Computed values

compound, case, method, remark, result
Si(111):Cl with one Cl per top Si, "etch step (*Si)2SiCl2 + HCl(g) → (*Si)SiCl3 + *SiH (HCl breaking the Si-Si back bond; once the site has reacted with 1 HCl), 1.15 nm² cell", transition-state theory on ωB97M-V//r2SCAN+rVV10 with a CCSD(T) cluster correction, r2SCAN+rVV10 missed its lab check on barriers; includes the strain of a crowded layer, "log10 of the rate of crossing the barrier in s⁻¹ (from the gas at 1 Torr, per free site, 25 °C) -46.2; log10 of the rate of crossing the barrier in s⁻¹ (from the gas at 1 Torr, per free site, 250 °C) -25.1; log10 of the rate of crossing the barrier in s⁻¹ (from the gas at 1 Torr, per free site, 600 °C) -13.7; log10 of the rate constant of crossing the barrier in s⁻¹ (from the adsorbed state, 25 °C) -39.8"
α-cristobalite SiO₂(101) terminated by 4.9 non-geminal single silanol groups per nm², "reaction O-WCl4* + SiH4 → O-WHCl3* + SiH3Cl (ligand swap with a co-reactant; following O-H* + WCl5 → O-WCl4* + HCl; the grafted W is bonded to one O and one OH of the surface), 1.63 nm² cell", transition-state theory on RPBE//r2SCAN+rVV10, not checked against measurements, "log10 of the rate of crossing the barrier in s⁻¹ (from the gas at 1 Torr, per free site, 100 °C) -6.6; log10 of the rate of crossing the barrier in s⁻¹ (from the gas at 1 Torr, per free site, 200 °C) -4.5; log10 of the rate of crossing the barrier in s⁻¹ (from the gas at 1 Torr, per free site, 300 °C) -3.1; log10 of the rate of crossing the barrier in s⁻¹ (from the gas at 1 Torr, per free site, 400 °C) -2.1"